Computed values

[rev-vdW-DF2] Ru(0001) slab with a single Al-for-Ru substitution at 2.1 Å depth: vertical position of Al above the clean surface's outermost atoms = -2.07 Å, Al displacement from the ideal lattice site = 0.01 Å, distance between Al and the closest Ru atom = 2.60 Å, QTAIM charge of Al = 1.94 e, maximum host-atom displacement = 0.03 Å
[rev-vdW-DF2] Al in place of one Ir atom 0.3 Å below the Al/Ir-terminated IrAl(110) surface: vertical position of Al above the clean surface's outermost atoms = 0.05 Å, Al displacement from the ideal lattice site = 0.30 Å, distance between Al and the closest Ir atom = 2.56 Å, shortest distance from the Al atom to another Al atom = 2.83 Å, QTAIM charge of Al = 1.36 e, maximum host-atom displacement = 0.46 Å
[rev-vdW-DF2] (100) face of rhodium with one aluminum atom incorporated substitutionally in its first atomic layer: vertical position of Al above the clean surface's outermost atoms = 0.01 Å, Al displacement from the ideal lattice site = 0.01 Å, distance between Al and the closest Rh atom = 2.65 Å, QTAIM charge of Al = 1.48 e, maximum host-atom displacement = 0.02 Å
[rev-vdW-DF2] Si-terminated tetragonal MoSi2(112) with one Mo atom 1.1 Å below the surface replaced by Al: vertical position of Al above the clean surface's outermost atoms = -1.09 Å, Al displacement from the ideal lattice site = 0.06 Å, distance between Al and the closest Si atom = 2.63 Å, distance between Al and the closest Mo atom = 3.20 Å, QTAIM charge of Al = 1.69 e, maximum host-atom displacement = 0.34 Å
[rev-vdW-DF2] Al-substituted PtSi(011) (Si-terminated, one Si → Al, site depth 5.1 Å), axes b < a < c: vertical position of Al above the clean surface's outermost atoms = -5.08 Å, Al displacement from the ideal lattice site = 0.05 Å, distance between Al and the closest Pt atom = 2.49 Å, distance between Al and the closest Si atom = 2.87 Å, QTAIM charge of Al = 2.00 e, maximum host-atom displacement = 0.08 Å
[rev-vdW-DF2] Al in place of one Ti atom 5.1 Å below the Si/Ti-terminated Ti5Si3(0001) surface (remark: run without spin, though it may be magnetic): vertical position of Al above the clean surface's outermost atoms = -5.13 Å, Al displacement from the ideal lattice site = 0.06 Å, distance between Al and the closest Si atom = 2.60 Å, distance between Al and the closest Ti atom = 3.11 Å, QTAIM charge of Al = 0.92 e, maximum host-atom displacement = 0.12 Å
[rev-vdW-DF2] aluminum substituting for a single silicon atom 0.6 Å beneath the nickel-terminated (100) surface of delta-Ni2Si, axes b < a < c: vertical position of Al above the clean surface's outermost atoms = -0.70 Å, Al displacement from the ideal lattice site = 0.13 Å, distance between Al and the closest Ni atom = 2.34 Å, QTAIM charge of Al = 1.64 e, maximum host-atom displacement = 0.15 Å
[rev-vdW-DF2] Al-substituted CoSi2(111) (Si-terminated, one Si → Al, site depth 1.5 Å): vertical position of Al above the clean surface's outermost atoms = -1.45 Å, Al displacement from the ideal lattice site = 0.02 Å, distance between Al and the closest Co atom = 2.36 Å, distance between Al and the closest Si atom = 2.63 Å, QTAIM charge of Al = 1.97 e, maximum host-atom displacement = 0.07 Å
[rev-vdW-DF2] Pd(100) slab with a single Al-for-Pd substitution at 1.9 Å depth: vertical position of Al above the clean surface's outermost atoms = -1.89 Å, Al displacement from the ideal lattice site = 0.05 Å, distance between Al and the closest Pd atom = 2.67 Å, QTAIM charge of Al = 1.86 e, maximum host-atom displacement = 0.04 Å
[rev-vdW-DF2] one aluminum atom incorporated on the silicon sublattice in the outermost plane of the silicon-terminated (10-12) face of NbSi2: vertical position of Al above the clean surface's outermost atoms = 0.18 Å, Al displacement from the ideal lattice site = 0.19 Å, distance between Al and the closest Si atom = 2.57 Å, distance between Al and the closest Nb atom = 2.75 Å, QTAIM charge of Al = 0.53 e, maximum host-atom displacement = 0.08 Å
[rev-vdW-DF2] one Al atom filling a single Si vacancy in the uppermost plane of the Co/Si-terminated CoSi (100) facet: vertical position of Al above the clean surface's outermost atoms = 0.14 Å, Al displacement from the ideal lattice site = 0.14 Å, distance between Al and the closest Co atom = 2.42 Å, distance between Al and the closest Si atom = 2.65 Å, QTAIM charge of Al = 1.48 e, maximum host-atom displacement = 0.09 Å
[rev-vdW-DF2] (100) face of copper with one aluminum atom incorporated substitutionally in its first atomic layer: vertical position of Al above the clean surface's outermost atoms = 0.12 Å, Al displacement from the ideal lattice site = 0.12 Å, distance between Al and the closest Cu atom = 2.55 Å, QTAIM charge of Al = 1.09 e, maximum host-atom displacement = 0.02 Å
[rev-vdW-DF2] Al_Ti defect at a depth of 1.0 Å in Si-terminated C49-TiSi2(021), axes a < c < b, Al relaxes off the site (remark: the real surface would probably be partly covered by its own adatoms): vertical position of Al above the clean surface's outermost atoms = -0.24 Å, Al displacement from the ideal lattice site = 0.85 Å, distance between Al and the closest Si atom = 2.48 Å, QTAIM charge of Al = 1.45 e, maximum host-atom displacement = 0.19 Å